Q: What does HSE06 hybrid DFT give for Zr2TiZn (space group P42/mmc)?
A: The DOS within ~0.2 eV of E<sub>F</sub> is 0.723 states/eV per atom.

Task: estimate the DFT-LDA result for Ge5Sb3 (space group Pm-3m).
Answer: DOS within ~0.4 eV of E<sub>F</sub> 0.504 states/eV per atom

Task: estimate the TASK result for Li<sub>2</sub>BeSiTe<sub>4</sub> (space group I-4).
Answer: electron effective mass m* 0.69 mₑ

Q: What does DFT-LDA give for RbCsTe<sub>2</sub> (space group Pmc2<sub>1</sub>) (under biaxial strain of +2% in the (001) plane)?
A: The cell volume per atom is 39.0 Å³ per atom.

Task: estimate the AM05 result for NiFeZr<sub>4</sub> (space group I422) (remark: doubtful: it includes the strain energy of another functional's geometry).
Answer: mixing energy relative to Zr<sub>2</sub>Ni and Zr<sub>2</sub>Fe in the I4/mcm structure 17.32 meV/atom

Task: estimate the DFT (PBEsol) result for Zn<sub>3</sub>Ba (space group P4/mmm).
Answer: ρ 6.424 g/cc, mean nearest-neighbour distance 2.847 Å, length of lattice vector a 3.408 Å, lattice parameter c 7.423 Å and average distance from the Zn site to its first coordination shell 3.047 Å

Q: What does HSE06 hybrid DFT give for Cs<sub>5</sub>H<sub>3</sub>F<sub>2</sub> (space group C2/m) ((001) plane strained biaxially by +2.4%, remaining dimensions unchanged)?
A: The theoretical smallest direct gap is 3.902 eV.

Task: estimate the PET-OMat-S (machine-learned potential) result for Al<sub>3</sub>CuNiPdY<sub>3</sub> (space group P-6) (remark: without LO-TO splitting).
Answer: highest optical phonon frequency at Γ 265 cm⁻¹